DFT results

r²SCAN+rVV10 run on W/h-BN (one W atom, pristine unsupported monolayer), at the relaxed adatom position (remark: this method missed its lab check) finished: d⊥ from the sheet mid-plane = 2.73 Å